| Compound | Symmetry | Case | Theory | Remark | Result |
|---|---|---|---|---|---|
| an O vacancy near the interface of amorphous SiO2 on amorphous InGaZnO4 | - | 2.2 Å into the amorphous InGaZnO4 from interface 1, at a site bonded to 1 Ga + 1 In + 1 Zn | HISS | one site in one model; shallow levels aren't counted; a lower structure may be missing | energetically favored charge state with the Fermi level at the top of the valence band of amorphous InGaZnO4 2 e; stable charge q with the Fermi energy at the amorphous InGaZnO4 conduction-band edge 0.00 e |
| Al–Ag pair (neutral atoms, isolated) | - | energy: CM frame, scattering: classical, potential: repulsive part, state: lowest found | scalar-relativistic ωB97M-V | not checked against measurements | momentum-transfer cross section at 100 eV 3.67 Å²; momentum-transfer cross section at 300 eV 2.25 Å²; momentum-transfer cross section at 1000 eV 1.12 Å²; momentum-transfer cross section at 3000 eV 0.536 Å² |
| GaN (gallium nitride) | - | N_i-B_Ga associate, charge +1, spin 1, about Cs symmetry, nucleus: N with 1 N at 1.27 Å, 1 B at 1.61 Å and 1 Ga at 2.12 Å, part of the defect and with the most spin | r²SCAN on HSE06 geometries | in a test radical the isotropic part was over 25% off the all-electron value | isotropic ¹⁴N hfcc 28.3 MHz; dipolar hyperfine coupling T of ¹⁴N (A∥ = A_iso + 2T) 13.8 MHz |
| bare W(110) | - | ordered monolayer of the amine C10H6F17N (R-NH2 → RNH2*, R = 1H,1H,2H,2H-perfluorodecyl), 2.83 molecules per nm², 1 per cell | rev-vdW-DF2 | - | number of gauche dihedrals in the tail chains 0 per cell; average number of molecule–surface bonds 1 per molecule; bond distance between the adsorbate N and the surface W 2.30 Å |
| clean (111) surface of copper | - | Hf(NO3)4 adsorbed, 0.88 nm² supercell | transition-state theory on r²SCAN+rVV10 | the adsorbed molecule has a nearly broken bond | molecular desorption activation energy from the local Arrhenius slope at 250 °C 1.45 eV; log10 of the pre-exponential factor for molecular desorption in s⁻¹ at 250 °C 18.3; decadic logarithm of the molecular desorption rate constant in s⁻¹ at 150 °C 1.0; decadic logarithm of the molecular desorption rate constant in s⁻¹ at 250 °C 4.4; decadic logarithm of the molecular desorption rate constant in s⁻¹ at 350 °C 6.6; decadic logarithm of the molecular desorption rate constant in s⁻¹ at 450 °C 8.2 |
| MgO (magnesium oxide) | - | Li_Mg defect | DD-RSH-CAM | a lower state may be missing; this method missed its lab check on levels | luminescence band width at room temperature for capture of an electron by the defect with charge 0 0.83 eV |
| CH2NH surface species on a NiSi2(111) slab with silicon termination | - | - | RPBE//rev-vdW-DF2 | the same calculation in rev-vdW-DF2 missed its lab check | ΔE_ads (negative for stable adsorption) -0.80 eV; formation energy (gas-phase references: CH4, NH3, H2) 1.66 eV |
| MgZn2-type Cu2Cd | - | - | TASK | not checked against measurements | total Fermi surface area, summed over both spins 32.2 Å⁻²; average Fermi velocity 10.2 ×10⁵ m/s; electronic density of states at the Fermi energy, N(EF) 0.315 states/(eV atom) |
| alpha-quartz SiO2 | P3221 | vacancy of Si, charge 0 | r²SCAN | such values missed their lab check | defect-induced change in the 1s binding energy of one oxygen atom 1.2 Å from the center of the defect (initial-state model, relative to the perfect crystal) 0.04 eV; defect-induced change in the 1s binding energy of one oxygen atom 1.7 Å from the center of the defect (initial-state model, relative to the perfect crystal) 3.68 eV; defect-induced change in the 1s binding energy of one oxygen atom 1.8 Å from the center of the defect (initial-state model, relative to the perfect crystal) 1.65 eV; defect-induced change in the 1s binding energy of one oxygen atom 1.9 Å from the center of the defect (initial-state model, relative to the perfect crystal) 1.42 eV; defect-induced change in the 1s binding energy of one oxygen atom 3.1 Å from the center of the defect (initial-state model, relative to the perfect crystal) 0.22 eV; defect-induced change in the 1s binding energy of one oxygen atom 3.2 Å from the center of the defect (initial-state model, relative to the perfect crystal) -0.02 eV |
| wurtzite CoO(0001) with 5.7 bridging OH per nm² (a model of cobalt's native oxide) versus methylated amorphous SiO2 (a model of SiOCH), with 2.8 Si-CH3 and 1.4 OH per nm² | - | initial uptake of bis(ethylcyclopentadienyl)ruthenium with no inhibitor, precursor pressure of 10 Pa | transition-state theory on rev-vdW-DF2//r²SCAN+rVV10 (no better than guessing on published processes) | this method missed its lab check on sticking probabilities; first steps on ideal surfaces, not a film's selectivity; one patch of a glass that a learned potential made; the slab may have a lower form; this approach missed its lab check on selectivity; this method nearly closes the oxide's gap; uptake on SiOCH may be too high; uptake on oxidised Co may be too high | log10(rate on oxidised Co / rate on SiOCH) at 250 °C 12.7; log10(rate on oxidised Co / rate on SiOCH) at 350 °C 10.3 |
| gas-phase reaction InH2(NEt2) → InH(NEt2) + H | - | - | a collision-limit estimate on ωB97M-V//PBE0-D3(BJ) | not checked against measurements | log10 of the upper limit to the high-pressure-limit rate constant (s⁻¹) at 200 °C -16.8; log10 of the upper limit to the high-pressure-limit rate constant (s⁻¹) at 300 °C -10.9; log10 of the upper limit to the high-pressure-limit rate constant (s⁻¹) at 400 °C -6.8 |
| hydrogenated amorphous silicon carbonitride (SiCN:H) with 39% H (modelled as Si36N22C28H54) | - | reaction Si-CH3 + CH3OH → Si-OCH3 + CH4 of one molecule with one Si-CH3 bond, at one 1.86 Å bond picked for a low product, with the attacked Si bonded to 1 H, 2 N and 1 C, and the leaving C to 3 H and 1 Si at angles of 105°, 107° and 120° to the bond | r²SCAN on r²SCAN+rVV10 geometries | the same calculation in r2SCAN+rVV10 missed its lab check on reaction energies; the glass is a bond-switching model | reaction energy ΔE (from the isolated molecule and bare glass, byproduct released as gas, negative if favorable) -1.47 eV |
| OH⁻ loss from GeF(OH)3⁻ to form GeF(OH)2 in the gas phase | - | - | ωB97M-V//ωB97X-D3(BJ) | not checked against measurements | dissociation energy (T = 0 K) 3.06 eV |
| reaction (CH3)3CNH* + O* → (CH3)3CN* + OH* on the Mo(110) surface | - | - | r²SCAN+rVV10//rev-vdW-DF2 | not checked against measurements | reaction energy at infinite separation of the adsorbed species -0.05 eV |
| freestanding (011)-oriented nonpolar Pbcn Hf0.5Zr0.5O2 thin film with a thickness of 7 cation layers | - | Miller indices referred to a 4.9 × 5.7 × 5.2 Å cell, alternating Hf and Zr planes, clean surface | r²SCAN+rVV10 | this method missed its lab check | percentage change from bulk in the separation of cation layers 1 and 2 (labelled from the surface whose vacuum level is higher) -18.4 %; percentage change from bulk in the separation of cation layers 2 and 3 (labelled from the surface whose vacuum level is higher) 1.7 %; percentage change from bulk in the separation of cation layers 3 and 4 (labelled from the surface whose vacuum level is higher) 1.6 %; percentage change from bulk in the separation of cation layers 4 and 5 (labelled from the surface whose vacuum level is higher) 1.6 %; percentage change from bulk in the separation of cation layers 5 and 6 (labelled from the surface whose vacuum level is higher) 0.5 %; percentage change from bulk in the separation of cation layers 6 and 7 (labelled from the surface whose vacuum level is higher) -18.0 % |
| a-Al2O3 (7.2 OH/nm²) | - | MoO2Br2 adsorbed on a full inhibitor layer of bis(dimethylamino)dimethylsilane (bound by SiMe2(NMe2)2 + H* → SiC4H12N* + C2H7N; 1.8 per nm²), 1.11 nm² supercell | r²SCAN+rVV10 | one patch of a glass that a learned potential made; the slab has a lower form | closest O···H contact, O of the molecule to H of the surface 2.02 Å; closest Mo···O contact, Mo of the molecule to O of the surface 2.03 Å; vertical distance of the precursor's Mo above the undisturbed layer's highest heavy atom -1.3 Å; net Bader charge on the adsorbed molecule -0.22 e |
| dissociation of adsorbed HCOOH into adsorbed CHOH and O on Ir(211) | - | - | optB88-vdW//rev-vdW-DF2 | not checked against measurements | reaction energy at infinite separation of the adsorbed species -0.57 eV |
| NH2* + O* -> NH* + OH* on Ni/Si-terminated NiSi (111) | - | - | RPBE//rev-vdW-DF2 | no saddle was found on the path | Ea along the proposed path (from separately adsorbed reactants) 0.66 eV |
| Si(111) with a single hydrogen atom chemisorbed on each first-layer silicon atom | - | etch step (*Si)3Si• + CCl4(g) → (*Si)3SiCl + CCl3(g) (the dangling bond taking Cl from CCl4), 1.15 nm² surface cell | HSE06-D3(BJ)//r²SCAN+rVV10 | this method missed its lab check on barriers; no saddle was found; semilocal DFT tends to lower or remove radicals' barriers; the barrier from the intact adsorbed state is unknown | overall energy barrier (largest increase from any state to a subsequent one, including desorption) 0.33 eV |
| V_O defect in the interface region of a-HfO2 on a-InGaZnO4 | - | 5.7 Å into the amorphous HfO2 from interface 1, total charge +2, reaction: H in the O vacancy + H on a nearby anion → the vacancy + H2 | r²SCAN + harmonic transition-state theory | one path at one site in one model; the products have a lower arrangement; only H's modes are counted; no tunnelling; not checked against measurements | KIE (kH/kD) of the reverse reaction at 125 °C 2.6; KIE (kH/kD) of the reverse reaction at 400 °C 2.2 |
| AlN in the flat-layer P6_3/mmc-type hexagonal structure (planarity imposed), cation sites 6.25% occupied by Ge and 2.08% vacant for charge neutrality | - | stress-free, Al44Ge3N48 SQS supercell, one configuration | r²SCAN+rVV10 | - | effective coordination number of Al 4.6; mean bond distance of Al to its bonded neighbours 1.941 Å; effective coordination number of Ge 4.4; mean bond distance of Ge to its bonded neighbours 1.912 Å; effective coordination number of N 4.5; mean bond distance of N to its bonded neighbours 1.940 Å |
| a-GeS2 | - | reaction S-S + HF → S-F + H-S of one molecule with one S-S bond, at one 2.06 Å bond picked for a low transition state, with the attacked S bonded to 2 S, and the leaving S to 1 S and 1 Ge at an angle of 96° to the bond | transition-state theory on r²SCAN+rVV10 | not checked against measurements; a learned potential made the glass; other bonds change too; no tunnelling or back reaction | decadic logarithm of the kinetic prefactor in s⁻¹ with the zero-point vibrational term at 900 °C 11.6 |
| hexagonal lanthanum oxide | P-3m1 | Bi_La defect, lowest formation energy configuration for each q | HSE | not checked against measurements | ΔE^f (q = 0, hydrostatic, ΔV/V0 = -1.5%) -1 meV; ΔE^f (q = 0, hydrostatic, ΔV/V0 = +1.5%) -7 meV; change in defect formation energy at -2% biaxial strain in the (001) plane for charge state 0 -33 meV; change in defect formation energy at +2% biaxial strain in the (001) plane for charge state 0 2 meV; strain-induced shift in formation energy for the lowest-energy defect orientation, uniaxial stress along [100], -1% strain, q = 0 -3 meV; strain-induced shift in formation energy for the lowest-energy defect orientation, uniaxial stress along [100], +1% strain, q = 0 1 meV |
| bimolecular oxidative-addition reaction between PtCl2(CO)(g) and SiH2Cl2(g) producing Pt(SiH2Cl)Cl3(CO)(g) | - | - | PW6B95-D3(BJ)//ωB97X-D3(BJ) | the same calculation in ωB97M-V missed its lab check on activation energies; part of the path wasn't followed, so the barrier may be higher | enthalpy of the singlet transition state relative to the separated reactants at 298 K -24.2 kJ mol⁻¹ |
| sinoite (disilicon dinitride oxide) | - | Ti_Si defect | HSE | this charge state isn't settled | dNN(Ti–O) at q = 0 1.78 Å; distance of the Ti atom from the lattice site, charge 0 0.09 Å; dNN(Ti–O) at q = -1 1.83 Å; distance of the Ti atom from the lattice site, charge -1 0.20 Å; dNN(Ti–N) at q = -3 1.99 Å; distance of the Ti atom from the lattice site, charge -3 0.49 Å |
| a-InGaZnO (In:Ga:Zn = 5:1:6) | - | Zn atom (neighbours O at 1.90, 1.93 and 1.99 Å; H at 1.72 Å; nearest metal Zn at 3.17 Å; 1.72 Å from the defect) at interstitial H (charge 0; as H on metal; nearest metals Zn at 1.7 Å, Zn at 1.8 Å, Ga at 2.9 Å, In at 3.0 Å and Zn at 3.1 Å) | HSE06 on r²SCAN geometries | a learned potential made the glass; the structure isn't a minimum in HSE06; this form is never the stable one in HSE06 | Ns↑ − Ns↓ in the atom's PAW sphere -0.011 electrons; l = 1 projected spin population in the atom's PAW augmentation sphere 0.024 electrons; net spin of d character in the atom's projector augmented-wave sphere 0.055 electrons |
| layered hexagonal (held flat) Al0.75Sc0.25N with Ca on 4.17% of the cation sites and Zr on 4.17% of the cation sites | - | stress-free, one quasi-random Al32Sc12Zr2Ca2N48 cell | r²SCAN+rVV10 | the same calculation in HSE06 missed its lab check | calculated bandgap energy (counting any defect levels) 2.00 eV |
| monoclinic zirconia | P2_1/c | C_O defect, charge +3, spin 1/2, on the O site with 3 Zr at a mean 2.09 Å, about C1 symmetry, nucleus: O with 4 Zr at 2.14 to 2.32 Å, 2.56 Å from the atom with the most spin | r²SCAN on HSE06 geometries | - | oxygen-17 quadrupole coupling constant (QCC) -0.92 MHz; atomic spin population (Voronoi partitioning) 0.022 electrons |
| Ru(PF3)4(ads) on N-precovered Ru(0001) with an N areal density of 3.8 × 10^14 cm⁻² | - | surface cell area 1.59 nm² | r²SCAN+rVV10//rev-vdW-DF2 | the same calculation in rev-vdW-DF2 missed its lab check on clean surfaces; an adsorbed state may be short-lived | formation energy relative to Ru(s), HF(g), PH3(g) and H2(g) -10.60 eV; change in adsorption energy relative to the clean surface (positive = weaker binding) 0.49 eV |
| a-Si3N4 with 4.3 NH2/nm² and 4.3 NH/nm² | - | tricarbonyl(trimethylenemethane)ruthenium adsorbed on a full inhibitor layer of dichlorodimethylsilane (bound by SiMe2Cl2 + H* → SiC2H6Cl* + HCl; 2.6 per nm²), less one molecule per cell,, 1.16 nm² supercell | optB88-vdW//r²SCAN+rVV10 | not checked against measurements; one patch of a glass that a learned potential made; the slab has a lower form | E_ads of the molecule (negative = bound) -0.80 eV |
| gaseous InMe(OiPr) | - | name: isopropoxo(methyl)indium | binary-encounter-Bethe (BEB) theory on Hartree-Fock orbitals with an ωB97M-V threshold | not checked against measurements | electron-impact TICS at 8 eV 0.104 Å²; electron-impact TICS at 10 eV 0.421 Å²; electron-impact TICS at 12 eV 0.964 Å²; electron-impact TICS at 15 eV 2.31 Å²; electron-impact TICS at 20 eV 5.81 Å²; electron-impact TICS at 30 eV 10.9 Å² |
| gaseous SnEtCl3 | - | name: trichloro(ethyl)tin | ωB97M-V//ωB97X-D3(BJ) | - | Cl 3p contribution to the orbital occupied by the extra electron at the optimized anion geometry 39 %; Sn 5s contribution to the orbital occupied by the extra electron at the optimized anion geometry 30 %; Sn 5p contribution to the orbital occupied by the extra electron at the optimized anion geometry 21 %; C 2p contribution to the orbital occupied by the extra electron at the optimized anion geometry 5 %; r_rms of the extra electron's orbital in the relaxed anion 2.3 Å |